{"formula": "tetragonal HfZr3Zn2", "sg": "P4mm", "xc": "hybrid DFT (HSE06)", "remark": "without LO-TO splitting", "highest zone-center phonon [cm-1]": 206}
{"formula": "ZnSbO2F", "sg": "P21/m", "xc": "rVV10", "remark": "without LO-TO splitting", "highest zone-center phonon [cm-1]": 607}